At the r2SCAN+rVV10 level, monoclinic AgNiF₄ in P2₁/c, monoclinic (remark: the magnetic order is undecided) shows a maximum on-site magnetic moment of 1.48 Bohr magnetons, a μ0M of 0.17 T, a magnitude of the spin polarization at the Fermi level of 96 % and an energy of the lowest non-ferromagnetic order relative to the ferromagnetic state of 0.0 meV per magnetic atom.
According to r2SCAN+rVV10, tetragonal ThUPdPt₅ in P4/mmm, tetragonal (remark: the magnetic order is undecided) has a maximum on-site magnetic moment of 2.06 Bohr magnetons, a μ0M of 0.19 T and a magnitude of the spin polarization at the Fermi level of 88 %.